r2SCAN run on Mo [Im-3m], ordered alloy formed by replacing 1 out of every 16 Mo atoms with Sn, charge-neutral Mo15Sn cell with Pm-3m symmetry, uniaxial tensile loading along [100], all other stress components relaxed to zero finished: d(Mo–Mo) (most elongated Mo–Mo bond, tensile strain ε = 0%) = 3.235 Å, d(Mo–Mo) (most elongated Mo–Mo bond, tensile strain ε = 1%) = 3.271 Å, d(Mo–Mo) (most elongated Mo–Mo bond, tensile strain ε = 2.5%) = 3.326 Å, d(Mo–Mo) (most elongated Mo–Mo bond, tensile strain ε = 5%) = 3.420 Å, d(Mo–Mo) (most elongated Mo–Mo bond, tensile strain ε = 7.5%) = 3.516 Å, d(Mo–Mo) (most elongated Mo–Mo bond, tensile strain ε = 10%) = 3.615 Å